Calculated properties

NaAgMnTe2 [P3m1, No. 156]; r²SCAN+rVV10; elastic stiffness constant C11 57.4 GPa; elastic stiffness constant C12 27.7 GPa; elastic stiffness constant C13 19.0 GPa; elastic stiffness constant C33 45.3 GPa; elastic stiffness constant C44 12.2 GPa; elastic stiffness constant C14 2.6 GPa
CdSiN2 [I-42d]; r²SCAN shifted to the HSE06 gap; n(E ⊥ c) at 589 nm 2.31; index of refraction for c-polarized light (589 nm) 2.25
ScNi3Si2 [P6/mmm, No. 191]; r2SCAN; elastic stiffness constant C11 286 GPa; elastic stiffness constant C12 95.4 GPa; elastic stiffness constant C13 114 GPa; elastic stiffness constant C33 396 GPa; elastic stiffness constant C44 98.9 GPa
Rb8Sb2Se [Immm, No. 71]; r²SCAN+rVV10; E_form -0.71 eV per atom
SrSnV2O8 [C2/c]; r²SCAN+SOC; SOC-induced valence-band spin splitting 0.00 meV; valence-band linear Rashba/Dresselhaus spin-splitting coefficient 0.00 eV Å; conduction-band spin splitting 0.00 meV; spin-splitting coefficient α for conduction electrons 0.00 eV Å
ScHfAu2Ga2 [P-6m2, No. 187]; r2SCAN; V/N 18.3 A^3/atom
BaLaInO4 [P21/c]; r2SCAN; shear elastic modulus 46.6 GPa; elastic modulus 122 GPa; Poisson's coefficient ν 0.31; volumetric mass density 6.62 g/cc; K 109 GPa; universal anisotropy index (5G_V/GR + KV/KR − 6) 0.33
Sc3Ir2Cu [P4/mmm, No. 123]; r2SCAN; bulk modulus K 141 GPa
Pd15Sn4Te [P4/mmm, No. 123]; r2SCAN; ρλ along the worst axis 55.7 ×10⁻¹⁶ Ω m²
VPt4Zn3 [P4/mmm, No. 123]; r2SCAN; ρλ along the worst axis 20.1 ×10⁻¹⁶ Ω m²
Tl2SrTa2O7 [C2/m]; r²SCAN+rVV10; V/N 14.8 A^3/atom
ScRhP [P21/m]; r2SCAN; N(EF) 0.54 per eV per atom
Ag7Zn2GaSn2 [Cmmm, No. 65]; r2SCAN; interband ε2 at 0.5 eV 71; interband ε2 at 0.75 eV 77; interband ε2 at 1 eV 55; interband ε2 at 1.25 eV 34; interband ε2 at 1.5 eV 23; interband ε2 at 2 eV 14
LaWN3 [Amm2, No. 38]; r2SCAN; shortest W–N bond length 1.80 Å; shortest La–N bond length 2.47 Å
Fr3UBr6 [P2_1/c, No. 14]; r²SCAN+U; formation energy relative to the convex hull 0.0 meV per atom; volumetric mass density 4.78 g/cc
Cs2Mn3S4 [C222, No. 21]; r²SCAN+rVV10; volume magnetization μ0M 0.25 T
Ta6CoAl2 [P-62m, No. 189]; r2SCAN; shear elastic modulus 100 GPa; elastic modulus 258 GPa; Poisson's coefficient ν 0.29; volumetric mass density 13.3 g/cc; K 202 GPa; universal anisotropy index (5G_V/GR + KV/KR − 6) 0.16
La5AuGa4Al15 [I4mm, No. 107]; r2SCAN; E_form -0.52 eV per atom
CoPd2S2 [Ibam]; r2SCAN; Co 3d orbital occupancy per atom 7.8; cobalt 3d band centre (filled states only, Fermi level at zero) -2.42 eV; Pd 4d orbital occupancy per atom 9.1; palladium 4d band centre (filled states only, Fermi level at zero) -3.14 eV; S 3p orbital occupancy per atom 4.4; sulfur 3p band centre (filled states only, Fermi level at zero) -5.55 eV
C18H20N8O2Pd [P-1]; r²SCAN+rVV10; E_form -0.10 eV per atom
Ca3Rh4Sn4 [I-43m, No. 217]; r2SCAN; total DOS at the Fermi energy calculated with SOC 0.42 per eV per atom
Sc5Pd4Cu [P4/mmm, No. 123]; r2SCAN; shortest Sc–Cu bond length 2.82 Å; shortest Sc–Pd bond length 2.84 Å
CsPuGeSe3 [P2_1/m, No. 11]; HSE06; calculated band gap 1.23 eV
RbTlPdCl4 [Pmmm]; r²SCAN+rVV10; hole effective mass along [001] 1.8 mₑ; effective mass of holes in the b direction 1.9 mₑ; hole effective mass along a 2.3 mₑ